Within SCAN, Cu3ScAl2O6 in C2/m (remark: doubtful: it includes the strain energy of another functional's geometry) is found to have an energy of mixing from CuAlO2 and CuScO2 in the R-3m structure of 36.96 meV/atom.